{"compound": "CoSn2", "space_group": "I4/mcm", "system": "Ga(Co) defect, 1 in every 8 substituted", "method": "r²SCAN", "lattice constant a [Å]": 6.399, "length of lattice vector c [Å]": 5.498, "average nearest-neighbor distance at the 10-coordinate dopant site [Å]": 2.804, "change in average atomic volume [%]": 4.139}
{"compound": "PdSe", "space_group": "R3m", "method": "r²SCAN", "lattice constant a [Å]": 10.73, "length of lattice vector c [Å]": 3.477, "crystallographic density Dx [g cm⁻³]": 7.999, "mean nearest-neighbour distance [Å]": 2.540, "smallest interatomic separation [Å]": 2.540, "measured": "PdSe (P42/m): density = 7.8 g/cm³"}
{"compound": "Ga6AlP4As3", "space_group": "Imm2", "method": "r²SCAN", "lattice constant a [Å]": 3.921, "cell length b [Å]": 3.921, "length of lattice vector c [Å]": 38.82}
{"compound": "Cs2Ni3S4", "space_group": "P63/mmc", "method": "r²SCAN", "lattice constant a [Å]": 5.847, "length of lattice vector c [Å]": 15.27}
{"compound": "1T-SiTe2", "space_group": "P-3m1", "system": "Au substituting for Si, 11.1% Au", "method": "rVV10", "lattice constant a [Å]": 3.863, "length of lattice vector c [Å]": 6.629, "average nearest-neighbor distance at the 6-coordinate dopant site [Å]": 2.821, "change in average atomic volume [%]": -0.334}
{"compound": "Pt2AgSe4", "space_group": "I4_1/amd", "system": "P(Se) defect, 1 in every 16 substituted", "method": "GGA-PBEsol", "lattice constant a [Å]": 7.530, "length of lattice vector c [Å]": 10.64, "average nearest-neighbor distance at the 4-coordinate dopant site [Å]": 2.392, "change in average atomic volume [%]": -1.055}
{"compound": "CsRbHgTe", "space_group": "F-43m", "method": "HSE06", "lattice constant a [Å]": 8.897}
{"compound": "Sn2Ge3Se4Te", "space_group": "Cm", "method": "GGA-PBEsol", "lattice constant a [Å]": 13.85, "cell length b [Å]": 4.077, "length of lattice vector c [Å]": 10.09}
{"compound": "MnFe3Al4", "space_group": "P4/mmm", "system": "Cr substituting for Fe (site 2 of 2), 1 in 12", "method": "r²SCAN", "remark": "doubtful: the cells may be in different spin or electronic states, so their differences needn't come from the stated change", "lattice constant a [Å]": 2.967, "length of lattice vector c [Å]": 11.54, "average nearest-neighbor distance at the 8-coordinate dopant site [Å]": 2.616, "change in average atomic volume [%]": 3.448}
{"compound": "LaPt2Zn2", "space_group": "I4/mmm", "system": "Ga(Zn) defect, with 10% gallium", "method": "r²SCAN", "lattice constant a [Å]": 4.058, "length of lattice vector c [Å]": 11.82, "average nearest-neighbor distance at the 8-coordinate dopant site [Å]": 2.723, "change in average atomic volume [%]": 0.216}
{"compound": "TaWMoP3", "space_group": "P-6m2", "system": "Cr substituting for Mo, 1 in 6", "method": "r²SCAN", "lattice constant a [Å]": 3.250, "length of lattice vector c [Å]": 19.35, "average nearest-neighbor distance at the 6-coordinate dopant site [Å]": 2.393, "change in average atomic volume [%]": -0.736}
{"compound": "chalcopyrite ZnSiAs2", "system": "Au(Si) defect, 1 in every 10 substituted", "method": "r²SCAN", "lattice constant a [Å]": 5.582, "length of lattice vector c [Å]": 11.11, "average nearest-neighbor distance at the 4-coordinate dopant site [Å]": 2.495, "change in average atomic volume [%]": 0.788}
{"compound": "Sc2IrAl", "space_group": "Fm-3m", "system": "Ta(Sc) defect, 1 in every 16 substituted", "method": "r²SCAN", "lattice constant a [Å]": 6.577, "average nearest-neighbor distance at the 8-coordinate dopant site [Å]": 2.716, "change in average atomic volume [%]": 0.338}
{"compound": "Sc4AgZnGa2", "space_group": "R-3m", "system": "La(Sc) defect (8-fold site), 1 in every 16 substituted", "method": "r²SCAN", "lattice constant a [Å]": 4.791, "length of lattice vector c [Å]": 23.53, "average nearest-neighbor distance at the 8-coordinate dopant site [Å]": 3.079, "change in average atomic volume [%]": 2.828}
{"compound": "Ca6VO8", "space_group": "Fm-3m", "system": "Na(Ca) defect, 1 in every 12 substituted", "method": "GGA-PBEsol", "lattice constant a [Å]": 9.324, "average nearest-neighbor distance at the 6-coordinate dopant site [Å]": 2.413, "change in average atomic volume [%]": -0.281}
{"compound": "In2S3", "space_group": "R-3c", "system": "Te substituting for In, 1 in 16", "method": "r²SCAN", "lattice constant a [Å]": 6.629, "length of lattice vector c [Å]": 17.88, "average nearest-neighbor distance at the 6-coordinate dopant site [Å]": 2.690, "change in average atomic volume [%]": 1.659}